Simulation summary

r²SCAN+rVV10 on rescaled rev-vdW-DF2 geometries run on inward diffusion of O on Mo/Si-terminated MoSi2 (110) (tetragonal), the most weakly bound atom of an adsorbed layer of 5.6 O atoms/nm² (3 per cell), with the others left on the surface, from its most stable site on the surface to that up to 2.15 Å deep (remark: not checked against measurements; the saddle leads to a state with another adatom moved) finished: energy barrier for the entire pathway, neglecting zero-point vibrational energy = 2.12 eV
RPBE//r²SCAN+rVV10 run on pristine monoclinic HfO2(-111), etch step *OH + *OH → *O + H2O(g) (H2O forming from OH and a neighbouring OH; once the site has reacted with 2 HF), 1.31 nm² cell (remark: not checked against measurements; a better way to the gas may need less; a higher saddle may lie on the way; other bonds change too; the initial surface may have a lower form; the reference surface relaxed to a lower form; the saddle covers only a later part of the step) finished: effective activation energy E_a,eff (largest uphill climb from any state to a later one, desorption included) = 2.08 eV